| compound | case | theory | remark | E_mix (reference: Nb2SSe3 and Nb2STe3 sheets of the same type) [meV per atom] |
|---|---|---|---|---|
| Nb2STeSe2 | two-dimensional structure | WC | doubtful: it includes the strain energy of another functional's geometry | -3.998 |
| Nb4S2Te5Se | sheet | DFT (PBEsol) | - | -5.290 |
| Nb2STe2Se | sheet | PET-OMAD-S (machine-learned potential) | - | -8.369 |